Computed values

Task: estimate the LAK result for B1 Ga1 P2 in R3m, rhombohedral (-1.5% equibiaxial strain in (0001)).
Answer: calculated lowest direct bandgap 1.891 eV